## SrPbHf2O6 (space group Imm2), -1.5% biaxial strain in the (100) plane
MACE-MPA-0 (machine-learned potential) results
volume: 13.8 A^3/atom

## CdHgZn4O6 (space group P3m1)
r2SCAN results
volume: 13.3 A^3/atom

## GaB4As3PSb (space group P1), -1% biaxial strain in the (100) plane
PBEsol results
volume: 15.3 A^3/atom

## CoWSb2 (space group P6_3/mmc)
HSE06 results
volume: 17.9 A^3/atom

## ScRh4In3 (space group R-3m)
vdW-DF3-opt1 results
volume: 16.2 A^3/atom

## SrCaAg2AsP (space group P-3m1), -1.5% biaxial strain in the (0001) plane
PBEsol results
volume: 21.7 A^3/atom

## Zr2IrCo3Si4 (space group P-4m2)
r2SCAN results
volume: 13.9 A^3/atom

## ilmenite-type zinc metatitanate (space group R-3)
PBEsol results
volume: 10.2 A^3/atom

## Rb2GeBr2I2 (space group I4/mmm)
LAK results
volume: 40.3 A^3/atom

## In4CuO7 (space group C2/m)
r2SCAN results
volume: 13.6 A^3/atom

## Co2Ag3Ru3 (space group Amm2)
MACE-MPA-0 (machine-learned potential) results
remark: doubtful: it relaxed to a cell whose proportions differ from the given one's by over 8%
volume: 14.5 A^3/atom

## V5Se4 (space group I4/m), +1.5% uniaxial strain along [100]
PET-OMAD-S (machine-learned potential) results
volume: 15.4 A^3/atom